First-principles data

MACE-MPA-0 (machine-learned potential) predicts that RuCo (C2/m) (remark: without LO-TO splitting) has a maximum zone-center phonon frequency (no LO-TO splitting) of 222 cm⁻¹.
PBE+D3(BJ) gives BC₂P (P222₁) (-2.4% uniaxial deformation along [100]) (remark: doubtful: it includes the strain energy of another functional's geometry) an energy relative to the unstrained structure of 4.052 meV/atom.
PET-MAD-S 1.6 (machine-learned potential) predicts that Ti₃AlGe₂ (P6₃/mmc) has a C44 of 103.0 GPa.
DFT (r2SCAN) predicts that CrS₂O₆ (P2₁/c) has a largest local magnetic moment (spin contribution) of 2.760 μ_B.